Calculated properties

We ran DFT (PBEsol) on RuCoCu₂ [No. 123] and found that its net magnetic moment μ is 0.5 μB per atom.
When the Ti₂PtAl₃ (101̄0) surface [No. 194] (13.4 Å film) is calculated with HSE06 hybrid DFT, the net magnetic moment μ is 0.4 μB per atom.
When Co₂Ni₂Cu [No. 164] is calculated with HSE06 hybrid DFT, the net magnetic moment μ is 1.1 μB per atom.
We ran r2SCAN meta-GGA on the Fe₄Pt (110) surface [No. 87] (4.6 Å film) and found that its net magnetic moment μ is 2.6 μB per atom.
When MgLa₂FeSe₅S [No. 1] is calculated with DFT (PBEsol), the net magnetic moment μ is 0.1 μB per atom.
When DyAu₂Al₂ [No. 129] is calculated with HSE06 hybrid DFT, the net magnetic moment μ is 1.0 μB per atom.
We ran DFT-LDA on the Cr₂As (001) surface [No. 129] (18.7 Å film) (remark: doubtful) and found that its net magnetic moment μ is 0.3 μB per atom.
When the SrCoTeO₅ (010) surface [No. 15] (9.4 Å film) is calculated with r2SCAN meta-GGA, the net magnetic moment μ is 0.4 μB per atom.
When Zr₅FeZn₄ [No. 123] is calculated with r²SCAN+rVV10, the net magnetic moment μ is 0.0 μB per atom.
We ran r2SCAN meta-GGA on the Mn₂Co₃Al (010) surface [No. 65] (11.9 Å film) and found that its net magnetic moment μ is 1.6 μB per atom.
We ran r2SCAN meta-GGA on MoCoGa [I4mm] and found that its net magnetic moment μ is 0.2 μB per atom.
When an atomically thin sheet of NpSe₃ [No. 11] (1 layer) is calculated with rVV10+SOC, the net magnetic moment μ is 0.7 μB per atom.
We ran rVV10 on the (010) surface of PuNiC2 [Amm2] (9.0 Å film) and found that its net magnetic moment μ is 1.4 μB per atom.
When the CoPtZn₂ (110) surface [No. 225] (8.3 Å film) is calculated with HSE06 hybrid DFT, the net magnetic moment μ is 0.4 μB per atom.
We ran DFT (PBEsol) on the UCoGe (010) surface [No. 62] (4.3 Å film) and found that its net magnetic moment μ is 0.2 μB per atom.
When FePd₂Cu [No. 139] is calculated with DFT-LDA, the net magnetic moment μ is 0.9 μB per atom.
When FeRhPdZn [No. 216] is calculated with HSE06 hybrid DFT, the net magnetic moment μ is 1.1 μB per atom.
We ran DFT (PBEsol) on the (100) surface of Mn5Ge [Cmmm] (5.6 Å film) (remark: doubtful) and found that its net magnetic moment μ is 0.2 μB per atom.
When the K₂VCl₃F (010) surface [No. 71] (9.8 Å film) is calculated with HSE06 hybrid DFT (remark: not the ground state), the net magnetic moment μ is 0.4 μB per atom.
We ran DFT (PBEsol) on PrAlH6 [R-3m] and found that its net magnetic moment μ is 0.2 μB per atom.
We ran BEEF-vdW on the CoGe (100) surface [No. 62] (8.0 Å film) and found that its net magnetic moment μ is 0.5 μB per atom.
When the Pu₂Ni₂Sn (100) surface [No. 127] (7.0 Å film) is calculated with DFT (PBEsol) (remark: not the ground state), the net magnetic moment μ is 2.1 μB per atom.
When the U₂Co₃Si (101̄0) surface [No. 194] (13.1 Å film) is calculated with DFT (PBEsol), the net magnetic moment μ is 0.1 μB per atom.
We ran vdW-DF-C09 on Mn₃Co [No. 123] (remark: doubtful) and found that its net magnetic moment μ is 1.4 μB per atom.